DFT results

We ran r2SCAN meta-GGA on monoclinic LiBa2AlS4 (P21/m) and found that its heat of formation is -2.01 eV atom⁻¹.